Calculations on Li4Fe3O8 in P1, No. 1 with r²SCAN+U yield a volumetric mass density of 3.96 g/cm^3 and a decomposition energy (negative if stable) of 76 meV/atom.